Calculated properties

With DFT-r2SCAN, we obtain for Si<sub>2</sub>BP (space group I2<sub>1</sub>2<sub>1</sub>2<sub>1</sub>, no. 24) an average volume per atom of 15.4 Å3/atom.